{"compound": "Am2 B3 Na3 O9", "space_group": "Amm2, orthorhombic", "method": "DFT (r2SCAN)", "electron density of states mass [m_e]": 15, "effective density of conduction states at 300 K [per cm³]": 1.4e+21, "distance to the next conduction band of its spin [eV]": 2.25, "hole mass [m_e]": 7.8, "hole density of states mass [m_e]": 8.7, "effective density of valence states at 300 K [per cm³]": 6.5e+20}
{"compound": "As3 Sc6 Se2 Te1", "space_group": "C2/m, monoclinic", "method": "DFT (r2SCAN)", "colour CIELAB (L*)": 61, "colour CIELAB (a*)": 0.00, "colour CIELAB (b*)": -5, "colour CIELAB (C*)": 5}
{"compound": "Fe3 In1 Sn2", "space_group": "P6/mmm, hexagonal", "method": "DFT (r2SCAN)", "nearest neighbours (Fe–Fe) [Å]": 2.66, "nearest neighbours (Fe–In) [Å]": 2.66, "nearest neighbours (Fe–Sn) [Å]": 2.70}
{"compound": "O6 Rb3 Sm2 Y1", "space_group": "C2/m, monoclinic", "method": "DFT (r2SCAN)", "field gradient Vzz (Y) [×10²¹ V/m²]": 7.80, "field gradient's asymmetry (Y)": 0.00}
{"compound": "O3 W1", "space_group": "P63cm, hexagonal", "method": "GW (G₀W₀@r2SCAN)", "calculated band gap [eV]": 3.61, "experiment": "O3 W1 (P21/c): band gap = 2.8 eV (approximate)"}
{"compound": "Ce1 La3 O8 Rb4", "space_group": "R-3m, rhombohedral", "method": "r2SCAN+U", "nearest neighbours (Ce–O) [Å]": 2.44, "nearest neighbours (La–O) [Å]": 2.46, "nearest neighbours (Rb–O) [Å]": 2.98}
{"compound": "Cu1 Sb1 V1", "space_group": "P4/nmm, tetragonal", "method": "DFT (r2SCAN)", "quadrupole coupling size (Cu) [MHz]": 4.62, "highest NQR line (Cu) [MHz]": 2.31, "field gradient Vzz (Sb) [×10²¹ V/m²]": -10.4, "field gradient's asymmetry (Sb)": 0.00, "quadrupole coupling size (Sb) [MHz]": 136, "highest NQR line (Sb) [MHz]": 40.9}
{"compound": "Bi2 Ca1 O6 Sc1", "space_group": "R3, rhombohedral", "method": "DFT (r2SCAN)", "sizes of spin moments (with spin-orbit coupling, O) [μB]": 0.13, "net spin moment (with spin-orbit coupling) [μB per formula unit]": 1.00}
{"compound": "Ga6 Hf1 Mo1", "space_group": "P4/mmm, tetragonal", "method": "DFT (r2SCAN)", "hydrostatic bulk modulus [GPa]": 121}
{"compound": "Ca2 Pb1 Se4 Sr1", "space_group": "P2/m, monoclinic", "method": "r2SCAN+rVV10", "volume [Å³ per atom]": 27.8}
{"compound": "Rh2Se2BrCl", "space_group": "Cm", "method": "r2SCAN+rVV10", "energy above hull [meV/atom]": 10, "cohesive energy [eV/atom]": 3.96, "density [g/cm³]": 6.12}
{"compound": "Au5 In1", "space_group": "R32, rhombohedral", "method": "DFT (r2SCAN)", "interband ε2 (3 eV)": 7.2, "interband ε2 (5 eV)": 4.6}